Computed values

crystal	space group	system	theory	remark	result
HfO2:Sc,Nb (12.5 and 12.5 cat%, respectively) in the monoclinic P21/c phase	-	stress-free, one quasi-random Hf24Sc4Nb4O64 cell	r2SCAN+rVV10	-	mean static dielectric constant at fixed strain 19.0; lowest principal static κ at fixed strain 15.3; intermediate principal value of the clamped static dielectric tensor 20.0; maximum principal value of the clamped static dielectric tensor (constant strain) 21.8
SiHF2* dissociation to SiF2* + H* on the CoSi2(110) surface exposing both Co and Si	-	-	r2SCAN+rVV10//rev-vdW-DF2	the same calculation in rev-vdW-DF2 missed its lab check	forward activation barrier from the adsorbed reactant 0.11 eV
single Au adatom on clean AlN(10-10)	-	-	HSE06+D3(BJ)//r2SCAN+rVV10	the same calculation in r2SCAN+rVV10 missed its lab check on metal adatoms	adatom adsorption energy, E_ads = E(slab+atom) − E(slab) − E(atom) -2.191 eV
Al0.67Sc0.33N (wurtzite), Gd content 2.08% of cation sites	-	stress-free, one quasi-random Al31Sc16GdN48 cell	r2SCAN+rVV10	-	unit-cell volume per cation site 23.28 Å^3; axial ratio 1.527; mean u parameter 0.3960
oxidation by aqueous H2O2 of the Si–Si bond in silicon modeled as a Si(SiH3)3–SiH3 cluster	-	3 further explicit waters, etchant at 1 mol/L, multistep oxidation	r2SCAN-D4/SMD//B3LYP-D4	this method missed its lab check; in ωB97M-V/SMD it lies below a neighboring minimum, so is no barrier from that side	free energy of TS1 with respect to the isolated reactants at 25 °C (Si–O formation with 2 H transfers) 86.1 kJ/mol
InGaZnO4 in the amorphous state	-	Ga atom (bonded to 4 O at 1.83 to 1.86 Å) (the higher in coupling of 2 such), defect-free, quenched sample 1	LAK on r2SCAN geometries	such values missed their lab check; a learned potential made the glass	⁷¹Ga quadrupolar coupling constant C_Q 8.4 MHz
beta-Si3N4	P63/m	P on Si's site next to a vacancy of N, charge +1, spin 1/2, on the N site with 3 Si at a mean 1.74 Å, about C1 symmetry, nucleus: Si with 3 N at 1.73 to 1.75 Å, 2.96 Å from the atom with the most spin	DFT-HSE06	this charge is never the stable one	spin-up minus spin-down electron count in the atom's Voronoi cell 0.194 electrons; net s-electron spin within the atom's projector augmented-wave sphere 0.027 electrons; N_p↑ − N_p↓ in the atom's PAW sphere 0.052 electrons; atomic d spin population ρ_d (PAW sphere) 0.011 electrons
gas-phase dissociative electron attachment e⁻ + Ir(MeCp)(C2H4)2 → Ir(C2H4)2 + MeCp⁻	-	-	ωB97M-V//ωB97X-D3(BJ)	not checked against measurements	thermodynamic energy threshold E_thr at 0 K 2.13 eV
SiCl2SiCl3 adspecies on the Si termination of tetragonal MoSi2(112)	-	-	rev-vdW-DF2	this method missed its lab check	E_f [HCl(g)/SiH4(g)/H2(g) reference] -5.35 eV
the gas-phase reaction SbCl2(SMe) → SbCl2 + SMe	-	-	a collision-limit estimate on r2SCAN-D4//PBE0-D3(BJ)	not checked against measurements	log10(k∞,max/s⁻¹) at 200 °C -7.8; log10(k∞,max/s⁻¹) at 300 °C -3.2; log10(k∞,max/s⁻¹) at 400 °C 0.0
wurtzite Al0.67Sc0.33N(0001) film sandwiched between two Al(111) electrodes under short-circuit boundary conditions	-	8 cation planes thick, ordered alloy with zigzag chains of the rarer cation, fcc Al strained to fit the film, abrupt single-domain model	r2SCAN+rVV10	not checked against measurements; an electrode reconstructed	P_z(film center)/P_z(bulk) 101 %
a Si dangling bond (backed by two N and one O) near the interface of Si4O5N2 on Si(001)	-	4.1 Å into the amorphous Si4O5N2 from interface 1, total charge 0, reaction: Si-F + H2O → Si-OH + HF	HISS	one path at one site in one model; an end point may not be fully relaxed; the products have a lower arrangement; not checked against measurements	reverse barrier 0.91 eV; reaction energy (negative = exothermic) 0.91 eV
amorphous SiO2 surface with an OH density of 4.1 nm⁻²	-	MoF6 adsorbed on a full inhibitor layer of butylphosphonic acid (bound by BuPO3H2 + OH* → PC4H10O3* + H2O; 3.4 per nm²), 1.45 nm² cell	r2SCAN+rVV10	one patch of a glass that a learned potential made; the slab has a lower form	closest F···H contact, F of the molecule to H of an inhibitor 1.88 angstrom; closest Mo···O contact, Mo of the molecule to O of an inhibitor 2.14 angstrom; Δz of the precursor's Mo from the undisturbed layer's top heavy atom, positive above it -6.1 angstrom; net Bader charge of the adsorbed molecule -0.26 e
gas-phase reaction HCl + cyclo[OSiH2OSiH2OSiH2OSiH2] → HOSiH2OSiH2OSiH2OSiH2Cl	-	second reactant: a molecular model of a siloxane ring of four Si; surface modeled: silica	r2SCAN-D4//ωB97X-D3(BJ)	not checked against measurements	Δ_rH(298 K) 8.4 kJ/mol
the aqueous cleavage of the Ga-N bond of Ga(OH)2(H2O)-NHGa(OH)2(H2O) (a cluster model of GaN) by acetic acid	-	3 further explicit waters, etchant at 1 mol/L, a path on which the metal first binds the new group	ωB97M-V/C-PCM//B3LYP-D4	this method missed its lab check; the change with temperature is unreliable; the metal has fewer neighbors than in many solids, so may react far more easily than its film; the metal may hold too few waters; ωB97M-V's barriers on metals are below measured ones; forms with a further bridge, which can be much lower, were left out	log10 of the pseudo-first-order Eyring rate constant per bond in s⁻¹ at 80 °C and 1 mol/L etchant 7.2
amorphous InGaZnO4 with an amorphous Al2O3 overlayer	-	O vacancy (charge 0; 5.1 Å into the amorphous Al2O3 from the interface; nearest its centre are Al at 1.5 Å, Al at 2.0 Å and Al at 2.1 Å) in a stack	PBEsol on HSE06 geometries	atoms' shifts narrowly missed their lab check; one small model of the interface	defect-induced initial-state ΔE_B(Al 2p) for one atom at a distance of 1.5 Å from the defect center -0.06 eV; defect-induced initial-state ΔE_B(Al 2p) for one atom at a distance of 2.0 Å from the defect center 0.22 eV; defect-induced Al 2p XPS binding energy shift in the initial-state approximation for the one atom of the lower-valued of 2 types located 2.1 Å from the center of the defect 0.06 eV; initial-state ΔBE(Al 2p) due to the defect (single atom, higher ΔBE of 2 site types 2.1 Å from defect center) 0.17 eV; defect-induced initial-state ΔE_B(O 1s) for one atom at a distance of 2.4 Å from the defect center 0.39 eV; defect-induced initial-state ΔE_B(O 1s) for one atom at a distance of 2.5 Å from the defect center 0.39 eV
o-HfO2	Pca2_1, No. 29	C_O defect, in its lowest form at each charge	DFT-HSE06	the supercell may bias an open shell's anisotropy; it may have changed its form; not checked against measurements	change in defect formation energy at -2% biaxial strain in the (001) plane for charge state -1, with the Fermi level at the VBM 181 meV
(0001)-oriented α-Al2O3 with its surface hydroxylated to 15.3 bridging OH per nm²	-	Hf atom (bonded to 4 Br, and to 3 O of the surface) of intact adsorbed HfBr4, coverage 0.73 per nm²	r2SCAN on r2SCAN+rVV10 geometries	-	ground-state q_Bader(Hf) 2.43 e; Q_Bader of Hf (final state, incl. core-hole charge) 2.36 e; increase in the adsorbate's Bader electron population with the core hole (an overestimate of the charge transfer) 0.31
C54 TiSi2 (011) twin boundary with Mo substituting for Ti	-	0.88 solute atoms per nm², with a the shortest axis and c the longest	DFT-PBEsol	not checked against measurements; the solute's site lies off the boundary plane	segregation energy at the most favourable site relative to the corresponding bulk TiSi2 site, negative if bound 0.07 eV
single gas-phase pair of neutral O and Mo atoms	-	lowest electronic state found, head-on collision, by centre-of-mass energy	scalar-relativistic MP2	not checked against measurements	distance of closest approach at 1000 eV 0.437 angstrom
the gas-phase reaction In(NH2)3 → In(NH2)2 + NH2	-	-	a collision-limit estimate on ωB97M(2)//PBE0-D3(BJ)	not checked against measurements	log10(k∞,max/s⁻¹) at 200 °C -15.1; log10(k∞,max/s⁻¹) at 300 °C -9.3; log10(k∞,max/s⁻¹) at 400 °C -5.2
single gas-phase pair of neutral Si and Ga atoms	-	lowest electronic state found, relative to the separate atoms	scalar-relativistic r2SCAN	not checked against measurements	interaction energy ΔE_int at 0.5 Å 853.2 eV; interaction energy ΔE_int at 0.6 Å 496.3 eV; interaction energy ΔE_int at 0.7 Å 283.3 eV; interaction energy ΔE_int at 0.8 Å 165.3 eV; interaction energy ΔE_int at 0.9 Å 100.9 eV; interaction energy ΔE_int at 1 Å 64.39 eV
ferroelectric orthorhombic ZrO2	-	Rh_Zr defect, with the pure elements as reservoirs	DFT-HSE06	a hybrid suits this metal reservoir poorly; not checked against measurements	defect formation energy of the -2 charge state for E_F at the valence band edge 15.24 eV; defect formation energy of the -3 charge state for E_F at the valence band edge 19.24 eV
gas-phase dissociative ionization e⁻ + Co(iPr-amd) → Co + iPr-amd⁺ (rearranged) + 2 e⁻	-	iPr-amd: N,N'-diisopropylacetamidinato	PBE0-D3(BJ)//ωB97X-D3(BJ)	not checked against measurements	thermodynamic energy threshold E_thr at 0 K 8.57 eV